Calculations on the (11-20) surface of Co6Pd (R-3m) (5.0 Å film) with DFT-PBEsol yield a work function Φ of 4.52 eV.
Calculations on the (100) face of ordered Ge₀.₅Si₀.₅C (No. 40) (13.2 Å slab) with r2SCAN+SOC yield a work function Φ of 4.78 eV.
Calculations on the (112̄0) face of intermetallic Pd₂AuAgSn₄ (No. 164) (10.4 Å slab) with DFT (r2SCAN) yield a work function Φ of 4.44 eV.
With HSEsol, we obtain for the (100) face of intermetallic Fe₂PtNi (No. 119) (5.5 Å slab) (remark: doubtful) a work function Φ of 4.43 eV.